Computed values

Compound & Symmetry & Case & Functional & Result \\
\hline
NaPbF3 & R3c, #161 & - & r2SCAN+rVV10 & heat of formation -2.7 eV per atom \\
Mg5CdS6 & R3, #146 & - & r2SCANh & heat of formation -1.5 eV per atom \\
ThZrCl8 & I-4m2, #119 & - & r2SCAN+rVV10 & heat of formation -2.3 eV per atom \\
NaInF4 & I4_1/amd, #141 & ion: F, by: vacancy & the learned potential PET-MAD (on structures that it relaxed and DFT didn't) & E_m for F vacancy migration (ML potential) 0.04 eV; MLIP migration energy for three-dimensional vacancy-mediated F diffusion 0.12 eV \\
CaIrO4 & P2_1/c, #14 & - & r²SCAN & volume per atom 13 Å^3/atom \\
BeB11C3 & Cm, #8 & - & r²SCAN & net magnetization 0.0 μB/atom \\
Na2PtAs & Cmcm & - & r²SCAN & volumetric mass density 6.23 g/cm3; E_hull (compound itself excluded from the hull) 28 meV per atom; cohesive energy of the solid 3.25 eV per atom; electronic DOS g(E_F) 0.54 per eV per atom \\
Cs2PdBr6 & P6_3mc, #186 & - & HSEsol & heat of formation -1.1 eV per atom \\
Cs2FeBr6 & Fm-3m, #225 & - & PBE & volume per atom 36 Å^3/atom \\
α-NaMnO2 & C2/m & - & r2SCAN+rVV10 & heat of formation -2.1 eV per atom \\
Hf4SnB4S & P-6m2, #187 & - & PBE & volumetric mass density 10.97 g/cm3; E_hull (compound itself excluded from the hull) 20 meV per atom; cohesive energy of the solid 6.65 eV per atom; electronic DOS g(E_F) 0.19 per eV per atom \\
kesterite-type Cu2ZnSiS4 & - & - & r²SCAN & net magnetization 0.0 μB/atom \\